DFT results

Crystal; Space group; System; Functional; Result
monoclinic Ag3CsSe2; C2/m; -; r2SCAN+rVV10; "ρ 6.65 g/cc; E_compound − E_competing phases -20 meV per atom; cohesive energy of the solid 3.15 eV/atom"
rhombohedral AgLaO2; R-3m; ion: Ag, by: vacancy, directions: 1; r2SCAN (on a learned potential's structures, which DFT didn't relax again where its forces were small, with any size correction from that potential's own relaxations); activation energy for silver vacancy hopping 0.91 eV
tetragonal CrO6TiV; P42nm; -; PBE; magnetic moment per atom 0.33 μ_B/atom
B2 AlSc (110); Pm-3m; -; r²SCAN; surface energy σ 1.32 J m⁻²
cubic GaTi3; Pm-3m; -; r²SCAN; magnetic moment per atom 0.00 μ_B/atom
orthorhombic Ag2CO5; Imm2; -; r²SCAN; "ρ 4.00 g/cc; E_compound − E_competing phases 209 meV per atom; cohesive energy of the solid 3.88 eV/atom"
Pd(OH)2; P-3m1; -; r2SCAN+rVV10; magnetic moment per atom 0.00 μ_B/atom
W2OsBe3; P63/mmc; -; PBE; magnetic moment per atom 0.00 μ_B/atom